DFT results

Within PET-MAD-S 1.6 (machine-learned potential), LaAlGa2 (P-3m1) is found to have a lowest optical phonon at the zone centre (negative if imaginary) of 14.23 cm⁻¹.
BaAl2Te2Se2 (Pnc2) was studied in DFT (r2SCAN), where its lowest optical phonon at the zone centre (negative if imaginary) equals 29.93 cm⁻¹, its mean electronic relative permittivity equals 5.297 and its long-wavelength refractive index (mean over directions) equals 2.301.
InCu2Bi (Pmmn) was studied in hybrid DFT (HSE06), where its formation energy equals 0.02 eV per atom.
NiSi (C2/m) (in the unit cell of PtSi) was studied in HSE12s, where its density of states within about 0.2 eV of the Fermi level equals 0.370 states/eV per atom and its mean Fermi velocity equals 8.631 10⁵ m/s.
Within hybrid DFT (HSE06), InP2O4Br (P4/mmm) is found to have a formation energy of -0.85 eV per atom.
Within r2SCAN+D4, Cs4RbCuO2S (P4/mmm) is found to have a mean electron effective mass of 0.59 electron masses.
MgCdTe2 (P-4m2) (+3% biaxial strain in the (001) plane) was studied in DFT (PBEsol), where its lowest optical phonon at the zone centre (negative if imaginary) equals 42.56 cm⁻¹, its mean lattice thermal conductivity at 300 K equals 5.376 W/(m K), its lattice thermal conductivity across the c axis at 300 K equals 5.676 W/(m K), its lattice thermal conductivity along the c axis at 300 K equals 4.777 W/(m K) and its mean lattice thermal conductivity at 300 K with a single isotope of each element equals 5.485 W/(m K).
Within DFT (PBEsol), TaTiCN (Pmn2_1) is found to have a volume of 10.2 Å³ per atom.
Within vdW-DF-cx, ordered K0.5Rb0.5LiCdO2 (Cm) (remark: doubtful: it includes the strain energy of another functional's geometry) is found to have an energy of mixing from RbLiCdO2 and KLiCdO2 in the P3m1 structure of 3.792 meV/atom.
Within HISS, Pb2Ge3 (R-3m) is found to have a calculated band gap of 0.00 eV.
Within DFT (r2SCAN), BaCrF6 (R-3m) (+1% biaxial strain in the (0001) plane, other dimensions held) (remark: doubtful: the run may have ended in a false, metastable or unconverged electronic or spin state) is found to have a density of states within about 0.2 eV of the Fermi level of 0.641 states/eV per atom and a spin polarisation near the Fermi level of 100 %.
KAlGe (P-6m2) was studied in DFT (PBEsol) (remark: doubtful: the gap is so narrow that the bands may be inverted), where its mean electron effective mass equals 0.30 electron masses.
Within DFT (r2SCAN), ScInCdSe3 (Cmcm) (remark: doubtful: this method may have relaxed the cell to another structure than the given one) is found to have a hole mass (harmonic mean over directions) of 0.781 m_e, a shear modulus (Hill average) of 13.82 GPa and a Young's modulus (Hill average) of 34.67 GPa.
Within DFT (PBEsol), PbWF6 (Fm-3m) (remark: without LO-TO splitting) is found to have a highest zone-center phonon frequency of 589 cm⁻¹.
Within PET-MAD-S 1.6 (machine-learned potential), La5YSnSiC2 (Immm) is found to have a bulk modulus of 70 GPa.
CaInP (P3m1) was studied in DFT (PBEsol) (remark: without LO-TO splitting), where its highest zone-center phonon frequency equals 258 cm⁻¹.